Q: What does hybrid DFT (HSE06) give for Al on Si's site next to interstitial Na in α-quartz SiO2 in P3221 (in its lowest form at each charge) (remark: the supercell may bias an open shell's anisotropy; not checked against measurements)?
A: The transition level above the valence band top at a hydrostatic volume change of -1.5% (+1/0) is 0.452 eV, the transition level above the valence band top at a hydrostatic volume change of +1.5% (+1/0) is 0.440 eV, the transition level above the valence band top at -2% biaxial strain in the (001) plane (+1/0) is 0.468 eV, the transition level above the valence band top at +2% biaxial strain in the (001) plane (+1/0) is 0.437 eV, the transition level above the valence band top at -1% strain under uniaxial stress along [100] in the most favourable orientation (+1/0) is 0.492 eV and the transition level above the valence band top at +1% strain under uniaxial stress along [100] in the most favourable orientation (+1/0) is 0.440 eV.

Task: estimate the DFT (PBEsol) result for F at the Σ11 (113)[1-10] symmetric tilt grain boundary of fcc Al (areal solute density 1/0.93 nm⁻²) (remark: the same calculation in r2SCAN missed its lab check).
Answer: segregation energy from its most stable form, off the lattice sites beside an empty Al site, in bulk Al (negative if bound) (most stable site) -0.43 eV

Q: What does optB88-vdW on rev-vdW-DF2 geometries give for an ordered monolayer of the alkene C13H27N (Si-H* + R-CH=CH2 → Si-CH2CH2R*, R = 11-aminoundecyl) on H–Si(111) (one H on each surface Si) (coverage 3.91 molecules nm⁻², 2 per surface cell) (remark: this kind of calculation missed its lab check; such changes were mostly too negative)?
A: The change in work function on coating (the step in the vacuum level, with no band bending) is -1.52 eV.

Task: estimate the DD-PBE0 on HSE06 geometries result for Mo on Zn's site in wurtzite ZnO in P63mc (charge +3, spin 1/2, about Cs symmetry).
Answer: net spin on all the Mo atoms 0.79 electrons, net spin on all the O atoms 0.18 electrons and net spin on all the Zn atoms 0.03 electrons